{"formula": "orthorhombic Ti2O", "sg": "No. 63", "xc": "MACE-MPA-0 (machine-learned potential)", "formation enthalpy [eV atom⁻¹]": -1.8}
{"formula": "monoclinic ordered Cd0.25Zn0.75Se0.75Te0.25", "sg": "No. 8", "xc": "OFR2", "formation enthalpy [eV atom⁻¹]": -0.6}
{"formula": "B5N2P2As", "sg": "Imm2", "xc": "PBEsol", "formation enthalpy [eV atom⁻¹]": -0.2}
{"formula": "triclinic GaNaGeSeS3", "sg": "No. 1", "xc": "r²SCAN+D3(BJ)-ATM", "remark": "doubtful: it includes the strain energy of another functional's geometry", "formation enthalpy [eV atom⁻¹]": -0.8}
{"formula": "InGa4P5", "sg": "Imm2", "xc": "HSE06", "formation enthalpy [eV atom⁻¹]": -0.5}
{"formula": "monoclinic ordered SnS1.5Te0.5", "sg": "No. 6", "xc": "optB88-vdW", "formation enthalpy [eV atom⁻¹]": -0.4}
{"formula": "cubic PbRhTa", "sg": "No. 216", "xc": "r²SCAN", "formation enthalpy [eV atom⁻¹]": -0.2}
{"formula": "orthorhombic Pd5Ta", "sg": "No. 65", "xc": "HSE06", "formation enthalpy [eV atom⁻¹]": -0.5}
{"formula": "Sc2RuPd", "sg": "P4/mmm", "xc": "AM05", "formation enthalpy [eV atom⁻¹]": -0.8}
{"formula": "orthorhombic ordered In2S2Te0.5Se0.5", "sg": "No. 44", "xc": "MACE-MPA-0+D3(BJ) (machine-learned potential)", "formation enthalpy [eV atom⁻¹]": -0.5}
{"formula": "monoclinic Y2Ge2O7", "sg": "No. 11", "xc": "r²SCAN", "formation enthalpy [eV atom⁻¹]": -2.8}
{"formula": "orthorhombic W2TaC2", "sg": "No. 71", "xc": "r²SCAN", "formation enthalpy [eV atom⁻¹]": -0.2}
{"formula": "orthorhombic ZnRhCa", "sg": "No. 74", "xc": "PET-OMAD-S (machine-learned potential)", "formation enthalpy [eV atom⁻¹]": -0.5}
{"formula": "orthorhombic Cu2AgKBr4", "sg": "No. 23", "xc": "HSE06", "formation enthalpy [eV atom⁻¹]": -0.9}
{"formula": "trigonal InMoTaC", "sg": "No. 164", "xc": "SCAN", "formation enthalpy [eV atom⁻¹]": -0.2}
{"formula": "tetragonal AlZn2LiO4", "sg": "No. 121", "xc": "PBEsol", "formation enthalpy [eV atom⁻¹]": -2.1}
{"formula": "tetragonal AlGaOs", "sg": "No. 107", "xc": "PET-OMat-S (machine-learned potential)", "formation enthalpy [eV atom⁻¹]": -0.4}
{"formula": "monoclinic Pt3Se4TeS", "sg": "No. 8", "xc": "LDA", "remark": "doubtful: it includes the strain energy of another functional's geometry", "formation enthalpy [eV atom⁻¹]": -0.4}
{"formula": "monoclinic ScSb3Se4S2", "sg": "No. 6", "xc": "r²SCAN-L", "remark": "doubtful: it includes the strain energy of another functional's geometry", "formation enthalpy [eV atom⁻¹]": -0.7}
{"formula": "YInO3", "sg": "Pnma", "xc": "GAM", "remark": "doubtful: it includes the strain energy of another functional's geometry", "formation enthalpy [eV atom⁻¹]": -2.2}
{"formula": "orthorhombic MoTa2Si", "sg": "No. 40", "xc": "r²SCAN+SOC", "formation enthalpy [eV atom⁻¹]": -0.4}
{"formula": "Ba2ZnNAs", "sg": "P21/m", "xc": "r²SCAN", "formation enthalpy [eV atom⁻¹]": -0.9}
{"formula": "trigonal RuNbHfN3", "sg": "No. 149", "xc": "optB86b-vdW", "formation enthalpy [eV atom⁻¹]": -0.9}
{"formula": "half-Heusler NbIrGe", "sg": "F-43m", "xc": "PET-OMat-S (machine-learned potential)", "formation enthalpy [eV atom⁻¹]": -0.6}